## Cu3O6Pt in R3, No. 146
DFT (r2SCAN) results
root-mean-square displacement of Cu along one axis at 0 K: 0.037 Å
root-mean-square displacement of Pt along one axis at 0 K: 0.026 Å
root-mean-square displacement of O along one axis at 0 K: 0.053 Å

## ordered CdTe0.75Se0.25 in Pmm2, No. 25
r2SCAN+rVV10 results
root-mean-square displacement of Cd along one axis at 0 K: 0.049 Å
root-mean-square displacement of Te along one axis at 0 K: 0.043 Å
root-mean-square displacement of Se along one axis at 0 K: 0.047 Å

## FeIrMg2O6 in R3, No. 146
r2SCAN+U results
root-mean-square displacement of Mg along one axis at 0 K: 0.049 Å
root-mean-square displacement of Fe along one axis at 0 K: 0.039 Å
root-mean-square displacement of Ir along one axis at 0 K: 0.025 Å
root-mean-square displacement of O along one axis at 0 K: 0.053 Å

## Bi2MnTiO6 in R3
r2SCAN+U results
root-mean-square displacement of Bi along one axis at 0 K: 0.033 Å
root-mean-square displacement of Mn along one axis at 0 K: 0.044 Å
root-mean-square displacement of Ti along one axis at 0 K: 0.040 Å
root-mean-square displacement of O along one axis at 0 K: 0.060 Å

## Al2As2O7Sr in R32, No. 155
DFT (r2SCAN) results
root-mean-square displacement of Sr along one axis at 0 K: 0.044 Å
root-mean-square displacement of Al along one axis at 0 K: 0.046 Å
root-mean-square displacement of As along one axis at 0 K: 0.040 Å
root-mean-square displacement of O along one axis at 0 K: 0.062 Å

## Bi2MgO6Sn in R3, No. 146
DFT (r2SCAN) results
root-mean-square displacement of Bi along one axis at 0 K: 0.032 Å
root-mean-square displacement of Mg along one axis at 0 K: 0.050 Å
root-mean-square displacement of Sn along one axis at 0 K: 0.031 Å
root-mean-square displacement of O along one axis at 0 K: 0.057 Å

## Ag2BaS2Se2Sn in C2, No. 5
r2SCAN+rVV10 results
root-mean-square displacement of Ag along one axis at 0 K: 0.054 Å
root-mean-square displacement of Ba along one axis at 0 K: 0.043 Å
root-mean-square displacement of Sn along one axis at 0 K: 0.040 Å
root-mean-square displacement of Se along one axis at 0 K: 0.047 Å
root-mean-square displacement of S along one axis at 0 K: 0.057 Å

## FeNbO3F in P21/m
r2SCAN+U results
root-mean-square displacement of Fe along one axis at 0 K: 0.047 Å
root-mean-square displacement of Nb along one axis at 0 K: 0.032 Å
root-mean-square displacement of O along one axis at 0 K: 0.059 Å
root-mean-square displacement of F along one axis at 0 K: 0.063 Å

## Li2O4W-IV in C2/c, No. 15
DFT (r2SCAN) results
root-mean-square displacement of Li along one axis at 0 K: 0.087 Å
root-mean-square displacement of W along one axis at 0 K: 0.030 Å
root-mean-square displacement of O along one axis at 0 K: 0.057 Å

## Na2O6Si2Zn in Fdd2, No. 43
DFT (r2SCAN) results
root-mean-square displacement of Na along one axis at 0 K: 0.067 Å
root-mean-square displacement of Zn along one axis at 0 K: 0.043 Å
root-mean-square displacement of Si along one axis at 0 K: 0.042 Å
root-mean-square displacement of O along one axis at 0 K: 0.059 Å

## Ag2GeMgO4 in I-4, No. 82
DFT (r2SCAN) results
root-mean-square displacement of Ag along one axis at 0 K: 0.055 Å
root-mean-square displacement of Mg along one axis at 0 K: 0.053 Å
root-mean-square displacement of Ge along one axis at 0 K: 0.039 Å
root-mean-square displacement of O along one axis at 0 K: 0.061 Å

## SiO2 in P21/c
DFT (r2SCAN) results
root-mean-square displacement of Si along one axis at 0 K: 0.044 Å
root-mean-square displacement of O along one axis at 0 K: 0.064 Å

## BeSe2Zn in Cm, No. 8
DFT (r2SCAN) results
root-mean-square displacement of Zn along one axis at 0 K: 0.047 Å
root-mean-square displacement of Be along one axis at 0 K: 0.069 Å
root-mean-square displacement of Se along one axis at 0 K: 0.040 Å

## H4KLiN2O6S2 in P21, No. 4
DFT (r2SCAN) results
root-mean-square displacement of K along one axis at 0 K: 0.066 Å
root-mean-square displacement of Li along one axis at 0 K: 0.084 Å
root-mean-square displacement of N along one axis at 0 K: 0.072 Å
root-mean-square displacement of H along one axis at 0 K: 0.142 Å
root-mean-square displacement of S along one axis at 0 K: 0.050 Å
root-mean-square displacement of O along one axis at 0 K: 0.073 Å

## MnS2Zn in P3m1, No. 156
DFT (r2SCAN) results
root-mean-square displacement of Zn along one axis at 0 K: 0.049 Å
root-mean-square displacement of Mn along one axis at 0 K: 0.051 Å
root-mean-square displacement of S along one axis at 0 K: 0.052 Å

## AlF6GaV in P312, No. 149
r2SCAN+U results
root-mean-square displacement of Ga along one axis at 0 K: 0.064 Å
root-mean-square displacement of Al along one axis at 0 K: 0.050 Å
root-mean-square displacement of V along one axis at 0 K: 0.047 Å
root-mean-square displacement of F along one axis at 0 K: 0.067 Å

## AgBi2O6Ru in R3, No. 146
DFT (r2SCAN) results
root-mean-square displacement of Ag along one axis at 0 K: 0.049 Å
root-mean-square displacement of Bi along one axis at 0 K: 0.034 Å
root-mean-square displacement of Ru along one axis at 0 K: 0.033 Å
root-mean-square displacement of O along one axis at 0 K: 0.061 Å

## Cu2HgSe2SnTe2 in C2, No. 5
r2SCAN+rVV10 results
root-mean-square displacement of Cu along one axis at 0 K: 0.054 Å
root-mean-square displacement of Hg along one axis at 0 K: 0.045 Å
root-mean-square displacement of Sn along one axis at 0 K: 0.040 Å
root-mean-square displacement of Te along one axis at 0 K: 0.040 Å
root-mean-square displacement of Se along one axis at 0 K: 0.044 Å

## Ag2B2S3Se in C2, No. 5
DFT (r2SCAN) results
root-mean-square displacement of Ag along one axis at 0 K: 0.051 Å
root-mean-square displacement of B along one axis at 0 K: 0.060 Å
root-mean-square displacement of Se along one axis at 0 K: 0.042 Å
root-mean-square displacement of S along one axis at 0 K: 0.048 Å

## CdGa4As4S in R3m
DFT (r2SCAN) results
root-mean-square displacement of Cd along one axis at 0 K: 0.045 Å
root-mean-square displacement of Ga along one axis at 0 K: 0.043 Å
root-mean-square displacement of As along one axis at 0 K: 0.041 Å
root-mean-square displacement of S along one axis at 0 K: 0.052 Å

## CoCrO12V4 in P1, No. 1
r2SCAN+U results
root-mean-square displacement of Co along one axis at 0 K: 0.045 Å
root-mean-square displacement of Cr along one axis at 0 K: 0.040 Å
root-mean-square displacement of V along one axis at 0 K: 0.042 Å
root-mean-square displacement of O along one axis at 0 K: 0.064 Å

## ordered Mg0.5Cd0.5Te in P3m1, No. 156
r2SCAN+rVV10 results
root-mean-square displacement of Mg along one axis at 0 K: 0.064 Å
root-mean-square displacement of Cd along one axis at 0 K: 0.049 Å
root-mean-square displacement of Te along one axis at 0 K: 0.044 Å

## As2SiZn in R3m, No. 160
DFT (r2SCAN) results
root-mean-square displacement of Zn along one axis at 0 K: 0.049 Å
root-mean-square displacement of Si along one axis at 0 K: 0.051 Å
root-mean-square displacement of As along one axis at 0 K: 0.042 Å

## NaPO3NH3 in P63
DFT (r2SCAN) results
root-mean-square displacement of Na along one axis at 0 K: 0.065 Å
root-mean-square displacement of P along one axis at 0 K: 0.045 Å
root-mean-square displacement of O along one axis at 0 K: 0.063 Å
root-mean-square displacement of N along one axis at 0 K: 0.060 Å
root-mean-square displacement of H along one axis at 0 K: 0.125 Å

## Ag2S3SeSiSr in P1, No. 1
DFT (r2SCAN) results
root-mean-square displacement of Ag along one axis at 0 K: 0.054 Å
root-mean-square displacement of Sr along one axis at 0 K: 0.051 Å
root-mean-square displacement of Si along one axis at 0 K: 0.049 Å
root-mean-square displacement of Se along one axis at 0 K: 0.046 Å
root-mean-square displacement of S along one axis at 0 K: 0.056 Å

## CoFeS2 in Aem2
r2SCAN+rVV10 results
root-mean-square displacement of Co along one axis at 0 K: 0.047 Å
root-mean-square displacement of Fe along one axis at 0 K: 0.046 Å
root-mean-square displacement of S along one axis at 0 K: 0.052 Å

## Bi2O6SrTe in R3, No. 146
DFT (r2SCAN) results
root-mean-square displacement of Sr along one axis at 0 K: 0.043 Å
root-mean-square displacement of Bi along one axis at 0 K: 0.033 Å
root-mean-square displacement of Te along one axis at 0 K: 0.037 Å
root-mean-square displacement of O along one axis at 0 K: 0.069 Å

## AuS6Y3 in P-1, No. 2
DFT (r2SCAN) results
root-mean-square displacement of Y along one axis at 0 K: 0.042 Å
root-mean-square displacement of Au along one axis at 0 K: 0.032 Å
root-mean-square displacement of S along one axis at 0 K: 0.052 Å

## LiHgPS4 in I-4
DFT (r2SCAN) results
root-mean-square displacement of Li along one axis at 0 K: 0.096 Å
root-mean-square displacement of Hg along one axis at 0 K: 0.048 Å
root-mean-square displacement of P along one axis at 0 K: 0.049 Å
root-mean-square displacement of S along one axis at 0 K: 0.060 Å

## HgMg2Se3 in Cc, No. 9
r2SCAN+rVV10 results
root-mean-square displacement of Mg along one axis at 0 K: 0.062 Å
root-mean-square displacement of Hg along one axis at 0 K: 0.047 Å
root-mean-square displacement of Se along one axis at 0 K: 0.047 Å

## ClH6N2Tl in C2/c, No. 15
r2SCAN+rVV10 results
root-mean-square displacement of Tl along one axis at 0 K: 0.053 Å
root-mean-square displacement of N along one axis at 0 K: 0.089 Å
root-mean-square displacement of H along one axis at 0 K: 0.178 Å
root-mean-square displacement of Cl along one axis at 0 K: 0.072 Å

## ZnSnSbAs in R3m
r2SCAN+rVV10 results
root-mean-square displacement of Zn along one axis at 0 K: 0.051 Å
root-mean-square displacement of Sn along one axis at 0 K: 0.041 Å
root-mean-square displacement of Sb along one axis at 0 K: 0.040 Å
root-mean-square displacement of As along one axis at 0 K: 0.044 Å